Computed values

A neutral Zr vacancy defect (VZr) (8-fold site) in Zr10Ga3Sb3 [P-62m] (32-site supercell) was studied in r2SCAN, where its DOS near EF (about ±0.4 eV) equals 0.613 states/eV per atom. Within r2SCAN, W at the Nb position (WNb) in BiNbO4 [C2/c] (1/4 substitution) (remark: doubtful: differences from other cells or methods may come from unequal k-meshes, smearings or other settings) is found to have a maximum local spin moment of 0.450 Bohr magnetons. A neutral Ag vacancy defect (VAg) in Ag2CrGaF8 [Cmmm] (24-site supercell) was studied in vdW-DF-cx, where its total magnetic moment per cell equals 5 Bohr magnetons and its maximum local spin moment equals 2.512 Bohr magnetons. The (11-20) surface of Sc4InC2S [P-6m2] (8.4 Å thick) was studied in PBEsol (remark: doubtful), where its DOS near EF (about ±0.2 eV) equals 0.406 states/eV per atom. Within MACE-MPA-0 (machine-learned potential), the (110) surface of B1 NpTe (6.5 Å thick) is found to have an E_surf of 0.8 J m⁻². La3Cu4Al2In2 [Fmm2] was studied in TM (remark: doubtful: it includes the strain energy of another functional's geometry), where its enthalpy of formation equals -0.3 eV/atom. Within PET-MAD-S 1.6+D3(BJ) (machine-learned potential), In8Al2As8BiSb [Pm] is found to have a V/N of 28 Å3/atom. Na2LiBa3SbBi2 [Amm2] was studied in HSE06, where its calculated energy gap equals 1.2 eV.